Task: estimate the r²SCAN+D3(BJ) result for Bi2Sb2S3Te3 (R-3m) (shear strain of +4.5% between the [1-100] and [0001] directions) (remark: without LO-TO splitting).
Answer: highest Γ-point phonon frequency 246 cm⁻¹

Q: What does MACE-MPA-0 (machine-learned potential) give for BiPd4In4Sb3 (P-43m)?
A: The formation energy is -0.35 eV per atom.